DFT results

When Cd3Sn2CuO6 (P4mm) is calculated with GGA-PBEsol, the average DOS within approximately ±0.4 eV of the Fermi level is 0.217 states/eV per atom.